DFT results

C_N (next to 1 Hf, 3 Nb and 2 Ta) in monoclinic HfTaNb₄N₆ [Pm] (site fraction 1/12) was studied in r2SCAN meta-GGA, where its density of states within about 0.4 eV of the Fermi level equals 0.294 states/eV per atom.